First-principles data

| Compound | Space group | Case | Functional | Remark | Result |
|---|---|---|---|---|---|
| Si2N2O | Cmc21 | Fe on Si's site, charge -2, spin 2, about C1 symmetry, nucleus: Si with 1 O at 1.56 Å and 3 N at 1.74 to 1.75 Å, 3.13 Å from the atom with the most spin | HSE | the isotropic part lacks core polarization | eigenvalue of A(²⁹Si) closest to zero -4.89 MHz; median-magnitude eigenvalue of A(²⁹Si) -4.95 MHz; silicon-29 hyperfine interaction along the principal axis of strongest coupling -6.70 MHz |
| CH₃CCHCCH* → CH₂CCHCCH* + H* on Mo(321) | - | - | r2SCAN+rVV10//rev-vdW-DF2 | the same calculation in rev-vdW-DF2 missed its lab check | activation energy (E_a) relative to the adsorbed reactant state 0.44 eV |
| gas-phase ion-pair dissociation e⁻ + CoCl₂Br → CoCl₂⁺ + Br⁻ + e⁻ | - | - | r2SCAN-D4//ωB97X-D3(BJ) | not checked against measurements | thermodynamic threshold (T = 0 K) 8.66 eV |
| InGaZnO₄ with an amorphous structure | - | O atom (bonded to 1 In and 3 Zn; 3.66 Å from the defect) at an O vacancy holding two H (charge +2; as one H on metal and a hydroxyl; the missing O was bonded to 3 In and 1 Ga; nearest metals In at 2.1 Å, In at 2.2 Å, Ga at 2.3 Å, In at 2.4 Å and Ga at 3.4 Å) | HSE06 on r2SCAN geometries | such values missed their lab check; a learned potential made the glass | ¹⁷O quadrupolar coupling constant C_Q 3.40 MHz |
| 180° DW on (21-30) in wurtzite-type GaN | - | IDB* structure, kink-kink separation 2.5 cells, kink-mediated wall motion using the existing kinks, ε_biax = +2% (⊥ polar axis) | HSE06 on r2SCAN+rVV10 geometries | not checked against measurements; small changes of the gap are unreliable | theoretical energy gap (of a single domain, on the supercell's k-mesh) 2.95 eV; theoretical energy gap (with the walls, on the supercell's k-mesh) 2.92 eV; valence-band edge shift with respect to the single domain 0.04 eV; ΔE_c relative to a single domain 0.01 eV |
| OH/H-terminated Si(100)-(2×1) (one of each per dimer, all OH on the same side of the dimer row) | - | C atom (in C9H24HfN3; bonded to 3 H and N; one of 3 alike) of the adsorbed product of the step O-H* + Hf(NEtMe)4 → O-Hf(NEtMe)3* + HNEtMe, areal coverage of 0.85 per square nanometer | HSE06 ΔSCF on r2SCAN+rVV10 geometries | its lab check passed, but had no case like this; the product may have lower forms | binding energy E_b of the carbon 1s level with respect to the vacuum level of the surface without adsorbates (calibrated to one measured line) 290.53 eV |
| cyclo[C(CH₂CH₃)(SiCl₃)CHCHCHCH](ad) → C2H5C5H4(ad) + SiCl₃(ad) step on the mixed Ru/Si termination of CsCl-type RuSi(110) | - | - | RPBE//rev-vdW-DF2 | a much lower path may exist | transition-state level on the energy profile, with the gas-phase reactant as zero 2.39 eV |
| EtOH adsorbed on bare monoclinic ZrO2(-111) | - | intact molecule, surface coverage 0.75 nm^-2 | RPA+rSE@PBEsol//r2SCAN+rVV10 | not checked against measurements | adsorption energy E_ads (negative = exothermic) -1.48 eV |
| the reaction CHCCHCHC* → CCHCHC* + CH* on Si-terminated C49-TiSi2(021) (axes a < c < b) | - | - | r2SCAN+rVV10//rev-vdW-DF2 | the same calculation in rev-vdW-DF2 missed its lab check; the barrier may be too low, as DFT didn't follow the whole path | activation energy (E_a) relative to the adsorbed reactant state 1.62 eV |
| amorphous SiBCN network in which 8% of the atoms are hydrogen (simulation cell Si₂₈B₂₄N₅₄C₈H₁₀) | - | reaction Si-C + HBr → Si-Br + H-C of one molecule with one Si-C bond, at one 1.89 Å bond picked for a low transition state and as typical, with the attacked Si bonded to 2 N and 2 C, and the leaving C to 1 B and 3 Si at angles of 81°, 103° and 115° to the bond, before the molecule comes | r2SCAN+rVV10 | the glass is a bond-switching model | Bader charge on Si at the site of attack 2.94 e; net Bader charge on the departing C -2.74 e |
| the gas-phase reaction ZnEt2 + H2O → ZnEt(OH) + C2H6 | - | - | PBE0-D3(BJ) | not checked against measurements; the barrier from the reactants' complex may be much higher | single-step enthalpy of the transition state relative to separated reactants at 298 K 65.6 kJ/mol; activation entropy at 298 K and 1 bar for a single step, relative to separated reactants -144 J/(mol K) |
| amorphous In-Zn oxide (In:Zn = 1:3) | - | In atom (with a share of the trapped electrons; neighbours O at 2.17, 2.22, 2.26 and 2.49 Å; nearest metal Zn at 3.07 Å; 3.99 Å from the defect) at interstitial H (charge -1; as a hydroxyl; nearest metals Zn at 2.2 Å, In at 2.4 Å, Zn at 2.5 Å, In at 2.6 Å and Zn at 2.6 Å) | r²SCAN | such values missed their lab check, which had only other elements; a learned potential made the glass; it may ionize in a larger cell; metals trap two of the electrons, and in HSE06 such forms are almost never as stable as charge +1; includes a lasting rearrangement of the glass; the sign means little, as η is near 1 | ¹¹⁵In C_Q 131 MHz; η (EFG) 0.90 |
| H/Ru(0001) (1 ML, fcc hollow) | - | Zr atom (in C11H24N3Zr, which has no bond to the surface; bonded to 3 N and 5 C) of reacted ZrCp(NMe2)3 (turned into C11H24N3Zr (with H from the slab, with no bond to the surface)), areal coverage of 0.99 per square nanometer | r2SCAN on r2SCAN+rVV10 geometries | other products may be lower | Zr Bader charge (ground state) 2.24 e |
| AlN(0001) with NH₂ and NH₃ coadsorbed in a 3:1 ratio and occupying all top-layer Al sites | - | band of the less bonded N-H stretch of hydrogen-bonded NH2 bonded to Al (3 modes per cell), 1.0 nm² surface cell | r2SCAN+rVV10 | the slab has an unscreened polarization field | harmonic vibrational frequency (intensity-weighted average) 3519 1/cm; harmonic frequency with H replaced by D 2578 1/cm |
| Pd | Fm-3m | 1/2⟨110⟩ edge dislocation, Burgers vector 1/2⟨110⟩, line along ⟨112⟩, glide plane (111), dipole array with cores 24 Å apart | GGA-PBEsol | not checked against measurements | minimum relative change in atomic Voronoi volume at the dislocation core, relative to bulk -2.2 %; max. ΔV/V_bulk of the atomic Voronoi cells at the core 6.5 %; 25%-to-75% width of the edge component of the disregistry 10.0 Å |
| a-In–Ga–Zn–O with cation ratio In:Ga:Zn = 1:3:6 | - | Zn atom (with a share of the trapped electrons; neighbours O at 1.90, 1.95 and 2.03 Å; nearest metal Zn at 2.58 Å; 2.61 Å from the defect) at an O vacancy holding one H (charge -1; as H on metal; the missing O was bonded to 2 Ga and 2 Zn; nearest metals Ga at 1.8 Å, Ga at 2.2 Å, Zn at 2.4 Å, Zn at 2.6 Å and Zn at 2.9 Å) | LAK on r2SCAN geometries | such values missed their lab check; a learned potential made the glass; metals trap two of the electrons, and in HSE06 such forms are almost never as stable as charge +1 | ⁶⁷Zn quadrupolar coupling constant C_Q 24.2 MHz; η (EFG) 0.41 |
| a-In–Ga–Zn–O with cation ratio In:Ga:Zn = 10:1:1 | - | In atom (bonded to 6 O; 3.82 Å from the defect) at interstitial H (charge -1; as H on metal; nearest metals In at 1.8 Å, In at 1.8 Å, In at 3.2 Å, In at 3.3 Å and In at 3.5 Å) | HSE06 on r2SCAN geometries | such values missed their lab check, which had only other elements; a learned potential made the glass; usually not the lowest form at this charge; includes a lasting rearrangement of the glass | ¹¹⁵In C_Q -290 MHz |
| gaseous SiF3(NCO) | - | name: trifluoro(isocyanato)silane | ωB97M-V//ωB97X-D3(BJ) | - | energy change on structural relaxation of the cation after vertical ionization -0.52 eV |
| the aqueous conversion of [Ru(C3H2O4)(H2O)4]⁺ (octahedral, doublet, ligand bound by 2 carboxyl O) to [Ru(C3H3O4)(OH)(H2O)4]⁺ (octahedral, doublet, ligand bound by 1 carboxyl O, protonated at carboxyl O) | - | balanced by liquid water; ligand, in any protonation state: malonate | ωB97M-V/SMD//B3LYP-D4 with no outer waters | not checked against measurements | ΔG⦵ at 25 °C 10.4 kJ/mol |
| 180° (010) wall between ferroelectric domains of Pca21 orthorhombic HfO₂ | - | with the tetragonal pattern reversed and the polar layers in register, which is locally Pbca, strained across the polar axis by +1.5% along a and 0% along b | r2SCAN+rVV10 | not checked against measurements | areal energy density of the domain wall -21.4 mJ/m²; barrier to translate the whole wall by one step with each O remaining in its original cation tetrahedron 699.7 mJ/m²; intrinsic coercive field for rigid wall motion at 0 K, with O atoms staying within their cation tetrahedra 49 MV/cm; polarization step across the wall, oxygen staying in its cation tetrahedron 102.2 μC/cm2; domain-wall expansion (wall-normal) -4 pm |
| a-In–Ga–Zn–O with cation ratio In:Ga:Zn = 2:1:1 | - | metal with a share of the trapped electrons at interstitial H (charge -1; with two electrons trapped on metals) | HSE06 ΔSCF on r2SCAN geometries | not checked against measurements; a learned potential made the glass; without the cell's charged background, about 0.2 eV higher per unit of positive charge; most sites may ionize in a larger cell; some sites aren't minima in HSE06; most sites include a lasting rearrangement of the glass; most sites are probably less stable than at charge +1 | In 3d core-level shift (CLS) averaged over 36 In sites and referenced to the mean In binding energy in the defect-free film -0.42 eV; min. ΔBE(In 3d) (36 In sites, vs. mean In BE of the defect-free film) -1.13 eV; maximum ΔE_B(In 3d) over 36 In-occupied sites, referenced to the mean for In in the defect-free film 0.18 eV; In 3d XPS binding-energy shift from the element's average in the defect-free film (mean over the 9 sites 3-fold coordinated by O) -0.35 eV; In 3d XPS binding-energy shift from the element's average in the defect-free film (mean over the 20 sites 4-fold coordinated by O) -0.41 eV; In 3d XPS binding-energy shift from the element's average in the defect-free film (mean over the 7 sites 5-fold coordinated by O) -0.55 eV |
| amorphous In-Ga-Zn oxide (In:Ga:Zn = 1:2:1) | - | O atom (bonded to 2 In and 2 Zn at 2.06 to 2.14 Å), defect-free, quenched sample 3 | LAK on r2SCAN geometries | such values missed their lab check; a learned potential made the glass | ¹⁷O quadrupolar coupling constant C_Q 1.71 MHz |
| amorphous SiO₂ with 4.1 OH per 100 Å² of surface | - | inhibitor layer of 1-hexyne (bound by BuCCH + H* → C6H11*), supercell area 1.45 nm², surface density 0.7 molecules per nm² | r2SCAN+rVV10 | one patch of a glass that a learned potential made; the slab has a lower form; this layer may not form | mean d(C-O) of the bonds to the surface 1.38 Å; average Bader charge on each molecule's largest adsorbed fragment 0.65 e; dipole moment change per cell with respect to the uninhibited surface (positive end outward = positive) -0.08 e Å |
| amorphous-phase Al₂O₃ | - | reaction Al-O + CH3OH → Al-OCH3 + H-O of one molecule with one Al-O bond, lowest among the bonds of this kind examined | r2SCAN+rVV10 | barely checked against measurements; a learned potential made the glass; probably about 0.2 eV too low, to judge by coupled cluster on molecules; the search is unsure in glasses with a metal; the molecule may have easier ways to react; the attacked bond doesn't fully break; a higher saddle may lie on the way | energy of the transition state with respect to the separated reactants (free molecule and glass) 1.09 eV |
| removal of one neutral OH fragment from the free IrO(OH)⁻ ion to leave IrO⁻ | - | - | ωB97M-V//ωB97X-D3(BJ) | not checked against measurements | 0 K dissociation energy 4.45 eV |
| an isolated pair of neutral Mg and P atoms | - | lowest electronic state found, head-on collision, by centre-of-mass energy | scalar-relativistic MP2 | not checked against measurements | r_min(E = 3 eV) 1.737 Å; r_min(E = 10 eV) 1.472 Å; r_min(E = 30 eV) 1.136 Å; r_min(E = 100 eV) 0.816 Å; r_min(E = 300 eV) 0.597 Å; r_min(E = 1000 eV) 0.3769 Å |
| interlayer of silicon (8.1 atoms/nm²) sandwiched between two (111) surfaces of L1_2-ordered Al₃Sc | - | from the lower lead upward, close-packed rows aligned, the leads mutually twinned | LAK + Landauer transport | the same calculation in r2SCAN missed its lab check on sharp joins of pure metals; an idealized interface | AR 0.989 fΩ m²; 1 − T̄ (T̄ = mean electron transmission probability) 34.8 %; Landauer conductance divided by cross-sectional area 0.3520 ×10¹⁵ S/m² |
| interstitial hydrogen in amorphous gallium zinc oxide (Ga:Zn = 1:1) | - | average over samples | HSE06 + transition-state theory with r2SCAN prefactors | a learned potential made the glass; the activation energy is too high, to judge by measurements | activation energy for defect diffusion (charge +1, 100–400 °C) 1.18 eV |
| In2O3 (Ia-3) with F on 2.08% of the O sites (9.5×10²⁰ cm⁻³) | - | periodic array of neutral dopants, at the undoped r2SCAN lattice, no spin-orbit coupling | TASK on r2SCAN geometries | the same calculation in HSE06 missed its lab check | ΔE_BM (pristine host, rigid-band model, equal electron density) 1.128 eV; Drude effective mass of the dopant-free host with as many conduction electrons, modelled with rigid bands 0.397 m_e; rigid-band unscreened plasma energy of the pristine host at equal electron density 1.82 eV |
| w-Al₀.₇₅Sc₀.₂₅N:Y with Y at 16.7% of cation sites | - | (0001)-oriented film at -2% biaxial strain, single Al₂₈Sc₁₂Y₈N₄₈ special quasirandom structure | GGA-PBEsol | the same calculation in r2SCAN+rVV10 missed its lab check | ε∞ (E ⊥ c) 5.71; high-frequency relative permittivity ε_∞ along c 5.92 |
| amorphous In-Ga oxide (In:Ga = 1:1) | - | H atom (of a hydroxyl; nearest O at 0.985 and 1.85 Å; its O has In at 2.13 Å (which has 6 O), In at 2.16 Å (5 O), Ga at 2.28 Å (6 O)) at interstitial H (charge +1; as a hydroxyl; nearest metals In at 2.6 Å, Ga at 2.8 Å, In at 2.8 Å, Ga at 3.0 Å and Ga at 3.0 Å) | r²SCAN | such values missed their lab check, which had only other elements; a learned potential made the glass | ²H C_Q 0.231 MHz; η (EFG) 0.03 |
| aqueous In–As oxidation reaction between H₂O₂ and the In(OH)₂(H₂O)–AsH₂ molecular cluster model of InAs | - | 3 additional explicit water molecules, 1 M etchant, stepwise oxidation | PBE0-D3(BJ)/SMD//B3LYP-D4 | this method missed its lab check; B3LYP-D4 and ωB97M-V disagree, so the saddle may be misplaced; the metal has fewer neighbors than in many solids, so may react far more easily than its film; the metal may hold too few waters; ωB97M-V's barriers on metals are below measured ones | Gibbs free energy barrier at 25 °C (largest rise from the reactants or any preceding minimum) 106.2 kJ/mol; log10 of the Eyring rate constant per bond (s⁻¹) at 25 °C and 1 M etchant -5.8 |